DFT results

Formula & System & Method & Remark & Result \\
\hline
amorphous HfO₂ film surface with an areal OH density of 6.7/nm² & reaction O-H* + Mo(NMe2)4 → O-Mo(NMe2)3* + HNMe2 (Mo(NMe2)4 = tetrakis(dimethylamido)molybdenum), surface cell area 1.19 nm², p = 10 Pa & transition-state theory on HSE06-D3(BJ)//r2SCAN+rVV10 & r2SCAN+rVV10 missed its lab check on sticking probabilities; a spin crossing wasn't calculated; a structure isn't fully relaxed; its electronic state is in doubt; one patch of a glass that a learned potential made; the path was followed in a higher electronic state & Arrhenius parameter E_a for the rate constant from the adsorbed state at 250 °C 0.12 eV; decadic logarithm of the rate coefficient in s⁻¹ for reaction out of the adsorbed state at 250 °C 12.0 \\
bare Cu(111) & reaction Co(CO)3(NO) → Co(CO)3* + NO* at a full inhibitor layer of butanethiol (bound by BuSH → C4H9S* + ½ H2; 6.1 per nm²), 1.48 nm² cell, gas at 10 Pa & transition-state theory on rev-vdW-DF2//r2SCAN+rVV10 & not checked against measurements; from a constrained structure, not a true saddle; the inhibitors move aside, over an unknown barrier; with estimated vibrations & Arrhenius parameter E_a for the rate constant from the adsorbed state at 250 °C 3.51 eV; decadic logarithm of the rate coefficient in s⁻¹ for reaction out of the adsorbed state at 250 °C -21.6; log10 of the reactive sticking coefficient at 250 °C -36.6 \\
clean (010) surface of orthorhombic NiSi (Pnma, b < a and b < c) & reaction Ru(EtCp)2 → C14H17Ru* + H* (by C-H scission; Ru(EtCp)2 = bis(ethylcyclopentadienyl)ruthenium) at a full inhibitor layer of butanethiol (bound by BuSH → C4H9S* + H*; 4.4 per nm²), surface cell area 1.13 nm², p = 10 Pa & transition-state theory on rev-vdW-DF2//r2SCAN+rVV10 & not checked against measurements; a surface atom is drawn up, over an unknown barrier; from a constrained structure, not a true saddle; the slab has a lower form; with estimated vibrations & Arrhenius parameter E_a for the rate constant from the adsorbed state at 250 °C 4.05 eV; decadic logarithm of the rate coefficient in s⁻¹ for reaction out of the adsorbed state at 250 °C -26.0; log10 of the reactive sticking coefficient at 250 °C -38.5 \\
clean TiN(100) surface & reaction Ru(tmm)(CO)3 → Ru(tmm)(CO)2* + CO* (Ru(tmm)(CO)3 = tricarbonyl(trimethylenemethane)ruthenium) at a full inhibitor layer of 1-octanethiol (bound by OctSH → C8H17S* + ½ H2; 5.6 per nm²), less one molecule per cell,, surface cell area 1.78 nm², p = 10 Pa & transition-state theory on rev-vdW-DF2//r2SCAN+rVV10 & not checked against measurements; a higher saddle may lie on the way; from a constrained structure, not a true saddle; its electronic state is in doubt; the reference layer relaxed to a lower form; with estimated vibrations & Arrhenius parameter E_a for the rate constant from the adsorbed state at 250 °C 2.73 eV; decadic logarithm of the rate coefficient in s⁻¹ for reaction out of the adsorbed state at 250 °C -15.0; log10 of the site-normalised forward rate (s⁻¹) at 250 °C, reverse step neglected -25.7 \\
4H-SiC(0001):H (one Si–H bond per topmost Si) & reaction Si-H* + HfCp(NMe2)3 → Si-Hf(C5H5)(NMe2)2* + HNMe2 (HfCp(NMe2)3 = (cyclopentadienyl)tris(dimethylamido)hafnium), surface cell area 0.98 nm², p = 10 Pa & transition-state theory on HSE06-D3(BJ)//r2SCAN+rVV10 & r2SCAN+rVV10 missed its lab check on sticking probabilities; from a constrained structure, not a true saddle; on the hexagonally stacked one of this polytype's two terraces; with estimated vibrations & Arrhenius parameter E_a for the rate constant from the adsorbed state at 250 °C 1.71 eV; decadic logarithm of the rate coefficient in s⁻¹ for reaction out of the adsorbed state at 250 °C -6.0; log10 of the reactive sticking coefficient at 250 °C -18.0 \\
native oxide of molybdenum, modeled as amorphous MoO₃ with 4.1 OH per nm² & reaction [C4H9O3P]H* + MoCl5 → [C4H9O3P]MoCl4* + HCl at a full inhibitor layer of butylphosphonic acid (bound by BuPO3H2 + OH* → PC4H10O3* + H2O; 3.4 per nm²), surface cell area 1.46 nm², p = 10 Pa & transition-state theory on HSE06-D3(BJ)//r2SCAN+rVV10 & not checked against measurements; from a constrained structure, not a true saddle; one patch of a glass that a learned potential made; the products lie above the transition state; with estimated vibrations & Arrhenius parameter E_a for the rate constant from the adsorbed state at 400 °C 0.47 eV; decadic logarithm of the rate coefficient in s⁻¹ for reaction out of the adsorbed state at 400 °C 9.7; log10 of the reactive sticking coefficient at 400 °C -2.1 \\
bare Ru(0001) & reaction AlH3(NMe3) → AlH2(NMe3)* + H* (AlH3(NMe3) = trihydrido(trimethylamine)aluminium) at a full inhibitor layer of butanethiol (bound by BuSH → C4H9S* + ½ H2; 5.7 per nm²), 1.57 nm² cell, gas at 10 Pa & transition-state theory on optB88-vdW//r2SCAN+rVV10 & not checked against measurements; from a constrained structure, not a true saddle; other bonds change too; the inhibitors move aside, over an unknown barrier; the top may be a constrained point on the way into the layer; with estimated vibrations & Arrhenius parameter E_a for the rate constant from the adsorbed state at 250 °C 2.51 eV; decadic logarithm of the rate coefficient in s⁻¹ for reaction out of the adsorbed state at 250 °C -12.1; log k_b (base 10, backward reaction, s⁻¹) at 250 °C -5.0; log10 of the reactive sticking coefficient at 250 °C -25.5 \\
bare W(110) & reaction Hf(NMe2)4 → C8H23HfN4* + H* (by C-H scission; Hf(NMe2)4 = tetrakis(dimethylamido)hafnium) at a full inhibitor layer of (tert-butyl)(dimethylamino)dimethylsilane (bound by SiMe2(tBu)(NMe2) → SiC8H20N* + ½ H2; 2.0 per nm²), 1.48 nm² cell, gas at 10 Pa & transition-state theory on r2SCAN+rVV10 & not checked against measurements; the inhibitors move aside, over an unknown barrier; with estimated vibrations & Arrhenius parameter E_a for the rate constant from the adsorbed state at 250 °C 2.21 eV; log10 of the pre-exponential factor for the reaction from the adsorbed state in s⁻¹ at 250 °C 8.5; decadic logarithm of the rate coefficient in s⁻¹ for reaction out of the adsorbed state at 250 °C -12.8; log10 of the reactive sticking coefficient at 250 °C -25.8 \\
amorphous SiO₂ film surface with an areal OH density of 4.1/nm² & reaction O-H* + Ru(EtCp)(NC4H4) → O-Ru(EtCp)* + pyrrole (Ru(EtCp)(NC4H4) = (ethylcyclopentadienyl)(pyrrolyl)ruthenium) at a full inhibitor layer of (dimethylamino)trimethylsilane (bound by SiMe3(NMe2) + H* → SiC3H9* + C2H7N; 2.8 per nm²), surface cell area 1.45 nm², p = 10 Pa & transition-state theory on optB88-vdW//r2SCAN+rVV10 & not checked against measurements; one patch of a glass that a learned potential made; the slab has a lower form; with estimated vibrations & Arrhenius parameter E_a for the rate constant from the adsorbed state at 250 °C 0.71 eV; decadic logarithm of the rate coefficient in s⁻¹ for reaction out of the adsorbed state at 250 °C 5.2; log10 of the reactive sticking coefficient at 250 °C -9.5 \\
a-Si₃N₄ with an areal density of 4.3 per nm² for NH₂ and 4.3 per nm² for NH & reaction N-H* + HfCl4 → N-HfCl3* + HCl at a full inhibitor layer of pinacolborane (bound by HBpin + H* → BC6H12O2* + H2; 1.7 per nm²), surface cell area 1.16 nm², p = 10 Pa & transition-state theory on ωB97M-V//r2SCAN+rVV10 & not checked against measurements; an unconfirmed saddle; its edge-sharing tetrahedra may be unusually reactive; one patch of a glass that a learned potential made; the slab has a lower form; with estimated vibrations & Arrhenius parameter E_a for the rate constant from the adsorbed state at 250 °C 1.48 eV; decadic logarithm of the rate coefficient in s⁻¹ for reaction out of the adsorbed state at 250 °C -1.2; log k_b (base 10, backward reaction, s⁻¹) at 250 °C 9.3; log10 of the reactive sticking coefficient at 250 °C -0.7 \\
hexagonal-phase La₂O₃(0001) hydroxylated to 10.0 OH groups/nm² & reaction MoCl5 → MoCl4* + Cl*, surface cell area 1.20 nm², p = 10 Pa & transition-state theory on rev-vdW-DF2//r2SCAN+rVV10 & this method missed its lab check on sticking probabilities; a higher saddle may lie on the way; a lower path may exist; includes a rearrangement of the surface; other bonds change too; the slab has a lower form; the surface has many forms, and lower ones may exist & Arrhenius parameter E_a for the rate constant from the adsorbed state at 250 °C 0.35 eV; decadic logarithm of the rate coefficient in s⁻¹ for reaction out of the adsorbed state at 250 °C 10.0; log10 of the site-normalised forward rate (s⁻¹) at 250 °C, reverse step neglected 4.1 \\
Si(100)-(2×1), with one Cl on each dimer atom & reaction MoCl5 → MoCl4(Cl)* + Cl* (in which the surface's Si-Cl bond parts, with what it took from the surface in brackets), 1.18 nm² cell, gas at 10 Pa & transition-state theory on HSE06-D3(BJ)//r2SCAN+rVV10 & r2SCAN+rVV10 missed its lab check on sticking probabilities & Arrhenius parameter E_a for the rate constant from the adsorbed state at 250 °C 0.81 eV; decadic logarithm of the rate coefficient in s⁻¹ for reaction out of the adsorbed state at 250 °C 3.3; log k_b (base 10, backward reaction, s⁻¹) at 250 °C 4.1; log10 of the site-normalised forward rate (s⁻¹) at 250 °C, reverse step neglected -5.1 \\
bare Rh(111) & reaction [C4H9S]* + Hf(NMe2)4 → NMe2* + [C4H9S]Hf(NMe2)3 (Hf(NMe2)4 = tetrakis(dimethylamido)hafnium) at a full inhibitor layer of butanethiol (bound by BuSH → C4H9S* + ½ H2; 7.0 per nm²), less one molecule per cell,, 0.99 nm² cell, gas at 10 Pa & transition-state theory on optB88-vdW//r2SCAN+rVV10 & not checked against measurements; a surface atom is drawn up, over an unknown barrier; an inhibitor lifts off the surface, over an unknown barrier; from a constrained structure, not a true saddle; its electronic state is in doubt; r2SCAN+rVV10's magnetism here may be an artefact; the reference layer relaxed to a lower form; with estimated vibrations & Arrhenius parameter E_a for the rate constant from the adsorbed state at 250 °C 3.40 eV; decadic logarithm of the rate coefficient in s⁻¹ for reaction out of the adsorbed state at 250 °C -24.3; log10 of the reactive sticking coefficient at 250 °C -35.9 \\
OH-terminated wurtzite ZnO(0001) with a bridging hydroxyl density of 5.6 nm⁻² & reaction MoO2Cl2 → MoO2Cl* + Cl* at a full inhibitor layer of (dimethylamino)trimethylsilane (bound by SiMe3(NMe2) + H* → SiC3H9* + C2H7N; 2.8 per nm²), less one molecule per cell,, surface cell area 1.44 nm², p = 10 Pa & transition-state theory on rev-vdW-DF2//r2SCAN+rVV10 & not checked against measurements; the polar slab has an unscreened field; with estimated vibrations & Arrhenius parameter E_a for the rate constant from the adsorbed state at 400 °C 0.49 eV; decadic logarithm of the rate coefficient in s⁻¹ for reaction out of the adsorbed state at 400 °C 9.5; log k_b (base 10, backward reaction, s⁻¹) at 400 °C 6.8; log10 of the site-normalised forward rate (s⁻¹) at 400 °C, reverse step neglected 4.2 \\
bare Co(0001) & reaction [C4H9O3P]H* + Hf(NMe2)4 → [C4H9O3P]Hf(NMe2)3* + HNMe2 (Hf(NMe2)4 = tetrakis(dimethylamido)hafnium) at a full inhibitor layer of butylphosphonic acid (bound by BuPO3H2 → PC4H10O3* + ½ H2; 5.4 per nm²), 1.47 nm² cell, gas at 10 Pa & transition-state theory on rev-vdW-DF2//r2SCAN+rVV10 & not checked against measurements; a structure isn't fully relaxed; from a constrained structure, not a true saddle; with estimated vibrations & Arrhenius parameter E_a for the rate constant from the adsorbed state at 250 °C 4.84 eV; decadic logarithm of the rate coefficient in s⁻¹ for reaction out of the adsorbed state at 250 °C -36.7; log10 of the reactive sticking coefficient at 250 °C -52.0 \\
amorphous Al2O3 with 7.2 F per nm² & reaction Hf(NEtMe)4 → Hf(NEtMe)3* + NEtMe* (Hf(NEtMe)4 = tetrakis(ethylmethylamido)hafnium), 2.22 nm² cell, gas at 10 Pa & transition-state theory on r2SCAN+rVV10 & this method missed its lab check on sticking probabilities; includes a rearrangement of the surface; one patch of a glass that a learned potential made; the slab has a lower form & Arrhenius parameter E_a for the rate constant from the adsorbed state at 250 °C 0.88 eV; log10 of the pre-exponential factor for the reaction from the adsorbed state in s⁻¹ at 250 °C 12.7; decadic logarithm of the rate coefficient in s⁻¹ for reaction out of the adsorbed state at 250 °C 4.2 \\